r²SCAN+rVV10 gives the reaction O-H* + CCTBA → O-Co2(CO)6(C6H10·H)* (CCTBA = dicobalt hexacarbonyl tert-butylacetylene) on a-SiO2 with an OH site density of 4.1 sites/nm² (1.45 nm² cell) (remark: one patch of a glass that a learned potential made; the reference surface relaxed to a lower form; the slab has a lower form) a dTS(H–C) of the bond formed in the reaction of 1.13 angstrom, a dTS(Co–O) of the bond formed in the reaction of 2.93 angstrom, a dTS(O–H) of the bond cleaved in the reaction of 1.90 angstrom and a lower bound for the imaginary normal-mode frequency of the first-order saddle point of 76 1/cm.